r2SCAN meta-GGA run on Y8CP3Se3 (R-3m) finished: lattice constant a = 7.936 Å, c lattice constant = 19.86 Å
DFT (PBEsol) run on CuCo3Al2 intermetallic (P4/mmm) finished: lattice constant a = 2.824 Å, c lattice constant = 8.357 Å, crystallographic density Dx = 7.335 g/cc, mean nearest-neighbour distance = 2.429 Å, average nearest-neighbor distance around Cu (CN = 8) = 2.424 Å
r²SCAN+D3(BJ) run on ordered Hf0.5Ti0.5Te2 (P2/m), indium atom occupying a hafnium lattice site (InHf), 1 out of 4 finished: lattice constant a = 6.631 Å, b-axis length = 3.903 Å, c lattice constant = 6.778 Å, average distance from the dopant site to its 6 nearest neighbors = 2.943 Å, volume change per atom = 1.150 %
r2SCAN meta-GGA run on Sr2Cu6As5 (strontium copper arsenide) (I4/mmm) finished: lattice constant a = 4.213 Å, c lattice constant = 26.21 Å
r2SCAN meta-GGA run on Ti2TaFe (I4/mmm) finished: lattice constant a = 4.300 Å, c lattice constant = 13.42 Å, crystallographic density Dx = 8.901 g/cc, mean nearest-neighbour distance = 2.669 Å, average nearest-neighbor distance around Ti (CN = 13) = 2.896 Å
r2SCAN meta-GGA run on Heusler AlRu2Nb, lithium atom occupying a niobium lattice site (LiNb), doped with 25% lithium finished: lattice constant a = 6.095 Å, average distance from the dopant site to its 8 nearest neighbors = 2.614 Å, volume change per atom = -2.853 %
r2SCAN meta-GGA run on Nb6WPd (I4/mmm) finished: lattice constant a = 4.607 Å, c lattice constant = 13.08 Å
r2SCAN meta-GGA run on Ti2NbMo5 intermetallic (I4/mmm) finished: lattice constant a = 6.327 Å, c lattice constant = 6.338 Å
r2SCAN meta-GGA run on delafossite copper gallium oxide (R-3m), sodium atom occupying a gallium lattice site (NaGa), doped with 7.69% sodium finished: lattice constant a = 2.986 Å, c lattice constant = 17.09 Å, average distance from the dopant site to its 6 nearest neighbors = 2.215 Å, volume change per atom = 1.014 %
r2SCAN meta-GGA run on ordered Cd0.25Zn0.75S0.75Se0.25 (Pma2), indium atom occupying a cadmium lattice site (InCd), 1 out of 4 finished: lattice constant a = 7.957 Å, b-axis length = 7.902 Å, c lattice constant = 5.599 Å, average distance from the dopant site to its 4 nearest neighbors = 2.587 Å, volume change per atom = 1.425 %
r2SCAN meta-GGA run on β-OsP4 (P-1) finished: lattice constant a = 4.731 Å, b-axis length = 7.174 Å, c lattice constant = 7.563 Å, crystallographic density Dx = 6.670 g/cc, mean nearest-neighbour distance = 2.208 Å, average nearest-neighbor distance around Os (CN = 6) = 2.380 Å; vs experiment: density = 6.73 g/cm³ (h (triclinic), 298 K, X-ray density)
r2SCAN meta-GGA run on SnSi5 (tin silicide) (P3m1), arsenic atom occupying a silicon lattice site (AsSi) (site 5 of 10), 1 out of 30 finished: lattice constant a = 3.972 Å, c lattice constant = 19.64 Å, average distance from the dopant site to its 4 nearest neighbors = 2.478 Å, volume change per atom = 0.357 %
r2SCAN meta-GGA run on BiSc4Te2Se (P2/m) finished: lattice constant a = 7.141 Å, b-axis length = 4.096 Å, c lattice constant = 7.142 Å
r²SCAN+D3(BJ) run on ordered W0.5Mo0.5SeTe (C2/m) finished: lattice constant a = 27.82 Å, b-axis length = 3.417 Å, c lattice constant = 5.919 Å, crystallographic density Dx = 8.373 g/cc, mean nearest-neighbour distance = 2.594 Å, conventional unit cell angle β = 102.3 degrees
r²SCAN+D3(BJ) run on ordered Hf0.75Zr0.25Se1.5Te0.5 (P2/m) finished: lattice constant a = 6.597 Å, b-axis length = 3.796 Å, c lattice constant = 12.87 Å
r2SCAN meta-GGA run on TaGe2 (P3212), Pb substituting for Ge, 1 in 18 finished: lattice constant a = 5.013 Å, c lattice constant = 6.792 Å, average distance from the dopant site to its 10 nearest neighbors = 2.892 Å, volume change per atom = 2.497 %